Calculated properties

r2SCAN+rVV10 gives single Co atom on freestanding 1H-MoSe2 monolayer with an Se divacancy formed by removing the top and bottom Se atoms of one column (remark: not checked against measurements; assumes that the spin changes freely; leaving the opening costs more) a barrier to pass through the sheet from where it lands of 1.26 eV. ωB97M(2)//PBE0-D3(BJ) predicts that the gas-phase reaction Ir(C5Me5)(C2H4)2 + H2 → IrH(C2H4)2 + C5Me5H (remark: not checked against measurements) has a reaction enthalpy at 298 K of 245.1 kJ/mol. harmonic transition-state theory on optB88-vdW//rev-vdW-DF2 gives the AlH(CH3)2Cl* + TaCl4* → Ta(CH3)Cl4* + AlH(CH3)Cl* step on the (110) surface of Al3Ta with Al termination (remark: the same calculation in rev-vdW-DF2 missed its lab check on barriers; the saddle is only one stage's, and another may be higher; the barrier may be too low, as DFT didn't follow the whole path; DFT didn't follow the whole path) a log10 of the backward rate constant in s⁻¹ (300 °C, per site at unit coverages) of -2.5. rev-vdW-DF2//r2SCAN+rVV10 predicts that the etch step (*AsF)(*F)GaF2 → the surface without it + GaF3(g) (GaF3 leaving; once the site has reacted with 3 F2) on clean GaAs(110) slab (1.35 nm² cell) (remark: not checked against measurements) has a reaction energy (to the separated products) of 1.22 eV. rev-vdW-DF2 predicts that the band of the symmetric C-H stretch of CH3 bonded to C (3 modes per cell) at the reacting site after the step N-H* + Hf(NEtMe)4 → N-Hf(NEtMe)3* + HNEtMe on AlN(10-10) with 1 ML NH2 atop surface Al and 1 ML H atop surface N (one per site) (0.9 nm² cell) (remark: not checked against measurements; the product may have lower forms) has an infrared intensity (per cell, field normal to the surface) of 1.8 km/mol. RPBE//rev-vdW-DF2 predicts that the reaction P2* → 2 P* on Al-terminated θ-CuAl2(001) (remark: the surface itself rearranges) has an activation barrier from the adsorbed reactant of 0.26 eV. DFT (r2SCAN) predicts that an O atom (bonded to 4 In; 2.74 Å from the defect) at an O vacancy holding two H (charge 0; as two H on metals; the missing O was bonded to 4 In; nearest metals In at 1.8 Å, In at 2.4 Å, In at 2.5 Å, In at 3.1 Å and In at 3.7 Å) in non-crystalline In2O3 (remark: not checked against measurements; a learned potential made the glass; with the core hole its sign may differ) has an initial-state O 1s binding-energy shift (relative to its element's mean in the defect-free film) of -0.28 eV and an initial-state O 1s binding-energy shift (relative to the same atom without the defect) of -0.35 eV. r2SCAN + Boltzmann transport with electron-phonon scattering gives L21 YAu2In (remark: this method missed its lab check; the phonons aren't converged) a phonon-limited resistivity at 295 K of 21.2 μΩ cm and an electron mean free path at 295 K, as ρλ over the phonon-limited resistivity of 5.48 nm. r2SCAN on r2SCAN+rVV10 geometries gives a surface Cu atom (bonded to H and 9 Cu; level with the adsorbate-free surface's top heavy atom; one of 3 alike) beside the adsorbed product of the step EtSH → SEt* + H* (EtSH dissociates at a bond to H) on adsorbate-free Cu (111) facet (coverage 1.14 per nm²) (remark: the product may have lower forms) a Bader charge of Cu (ground state) of 0.07 e, a Bader charge of Cu (with the core hole, counting its charge) of 0.56 e and a range of the initial-state Cu 2p3/2 shifts over the like atoms (highest less lowest) of 0.11 eV. r2SCAN with semicore states gives an O atom (bonded to 1 Ga and 2 Zn at 1.83 to 1.95 Å) in non-crystalline In–Ga–Zn oxide with [In]:[Ga]:[Zn] = 1:1:2 (defect-free, quenched sample 4) (remark: such values missed their lab check; a learned potential made the glass) a quadrupole coupling C_Q of ¹⁷O of 4.98 MHz. PBE0-D3(BJ)//ωB97X-D3(BJ) gives the pre-reaction complex of the gas-phase addition MoO2Br2 + NH3 → Mo(NH2O)(OH)Br2 (singlet) (remark: not checked against measurements) an enthalpy at 298 K relative to the separated reactants of -65.3 kJ/mol. PBEsol ΔSCF on r2SCAN+rVV10 geometries predicts that a Cl atom (bonded to Ti of the surface) of the adsorbed product of the step MoO2Cl* → MoO2* + Cl* (earlier: MoO2Cl2 dissociates at its bond to Cl) on clean anatase-TiO2(101) slab (coverage 0.86 per nm²) (remark: not checked against measurements; the product may have lower forms) has a core-level Cl 2p3/2 binding-energy shift (relative to Cl bonded to Mo in gaseous MoO2Cl2) of -3.43 eV. r2SCAN+rVV10 gives the etch step CH3Cl(g) → CH3 (on 1 O) + Cl (on 2 Hf) (CH3Cl breaking its C-Cl bond) on clean monoclinic HfO2(001) surface (1.06 nm² cell) (remark: the surface is metastable, as it has a lower form) a Cl-C distance at the transition state (a bond that the reaction breaks) of 2.46 Å and a lower bound on the transition state's imaginary frequency of 528 cm-1. DFT (r2SCAN) gives Ta (space group Im-3m) (under a constant hydrostatic pressure of 4 GPa, in tension along [100], other stresses relaxed, stress and strain counted from the hydrostatic state) a volume change (at 1% tensile strain) of 0.2 %, a volume change (at 2.5% tensile strain) of 0.6 %, a volume change (at 5% tensile strain) of 1.4 %, a volume change (at 7.5% tensile strain) of 2.0 %, a volume change (at 10% tensile strain) of 2.7 % and a volume change (at 12.5% tensile strain) of 3.3 %. DFT (PBEsol) gives the band of the bend of GeH bonded to three Ge (16 modes per cell) on hydrogen-terminated germanium (100)-(2×1) with one hydrogen atom at each end of every dimer (1.3 nm² cell) (remark: not checked against measurements) an infrared intensity (per cell, field normal to the surface) of 1.7 km/mol. DFT (r2SCAN) gives orthorhombic Pca2₁ Hf0.5Zr0.5O2 ((101) film at 0% biaxial strain, one quasi-random Hf16Zr16O64 cell) (remark: not checked against measurements) a mean static permittivity (at fixed strain) of 23.6, a static permittivity normal to the film (at fixed strain) of 22.6, a mean optical permittivity of 4.88, a static permittivity along the long axis a (at fixed strain) of 20.5, a static permittivity along b (at fixed strain) of 25.8 and a static permittivity along the polar axis c (at fixed strain) of 24.5. r2SCAN+rVV10 predicts that a B(Te) center in 2H-MoTe2 (remark: this charge state isn't settled) has a Bader charge of the B atom (defect charge +1) of -0.51 e. rev-vdW-DF2//r2SCAN+rVV10 predicts that the etch step (*Ge)2(*GeF)SiF + HF(g) → (*Ge)(*GeF)SiF2 + *GeH (HF breaking the Si-Ge back bond) on Si0.5Ge0.5(100)-2×1 with one F saturating the dangling bond of each dimer atom (at the Si that starts bonded to F at 1.59, Ge at 2.38, Ge at 2.38 and Ge at 2.46 Å, whose 2.38 Å bond breaks, 1.22 nm² cell) (remark: r2SCAN+rVV10 missed its lab check on barriers; one random arrangement of the alloy) has an activation barrier (from the adsorbed state) of 1.48 eV, a transition-state energy (relative to the separated reactants) of 0.97 eV and a reverse barrier of 1.62 eV. transition-state theory on rev-vdW-DF2//r2SCAN+rVV10 predicts that the reaction Ru(EtCp)(NC4H4) → Ru(NC4H4)* + EtCp* (Ru(EtCp)(NC4H4) = (ethylcyclopentadienyl)(pyrrolyl)ruthenium) on m-ZrO2(-111) hydroxylated with 4.5 bridging OH nm⁻² (1.33 nm² cell, gas at 10 Pa) (remark: this method missed its lab check on sticking probabilities; the product can fall back, so it assumes a further step that takes 1 s; with estimated vibrations) has a log10 of the net rate per site in s⁻¹, ignoring competing reactions (150 °C) of -31.0, a log10 of the net rate per site in s⁻¹, ignoring competing reactions (250 °C) of -26.8, a log10 of the net rate per site in s⁻¹, ignoring competing reactions (350 °C) of -24.7 and a log10 of the net rate per site in s⁻¹, ignoring competing reactions (450 °C) of -23.2. RPBE//rev-vdW-DF2 predicts that Mo(110): AlH2(acac)* -> AlH2* + acac* (acac: acetylacetonate) (remark: DFT didn't follow the whole path) has an activation barrier from the adsorbed reactant of 0.27 eV and an energy of the transition state relative to the gas-phase reactant of -1.17 eV. PBEsol ΔSCF on r2SCAN+rVV10 geometries gives an N atom (bonded to H, and to O of the surface; accepting 2 H bonds from O) of intact adsorbed NH on hydroxylated α-Al2O3(0001), with 15.3 bridging OH per nm² (coverage 0.73 per nm²) (remark: not checked against measurements; at best metastable, as a reacted form is lower; less sure, as electrons probably drifted into a level that the hole pulls down) a core-level N 1s binding-energy shift (relative to N bonded to 3 H in gaseous NH3) of -3.27 eV. rev-vdW-DF2 predicts that the decomposition NH2* → NH* + H* over Al-terminated γ-TiAl(110) has a N-H distance in the transition state (breaking bond) of 1.35 Å, a magnitude of the transition state's imaginary frequency (rigid slab) of 1278 cm-1, a net Bader charge on the adsorbate in the transition state of -1.46 e and a zero-point correction to the forward barrier of -0.19 eV. RPBE//r2SCAN+rVV10 gives the reaction SnH4(g) + H* → SnH3* + H2(g) (exchange with a surface group; the two bonds swap partners) at a surface Si atom that is rebonded to a step on Si(001)-(2×1)-H surface with SB steps (rebonded) (4.73 nm² cell) (remark: not checked against measurements) an adsorption energy before reaction (negative if bound) of 0.14 eV, a reaction energy (from the separated reactants to the separated products) of -0.24 eV, a reaction energy (from the separated reactants to the adsorbed products, before desorption) of -0.24 eV and a desorption energy of the gaseous product of 0.00 eV. r2SCAN+rVV10//rev-vdW-DF2 gives RhH(PF3)* → RhH* + PF3* on Rh(111) (remark: the same calculation in rev-vdW-DF2 missed its lab check; a ligand is bound by another atom than usual; the slab's lower magnetic state isn't used) an activation barrier from the adsorbed reactant of 0.23 eV.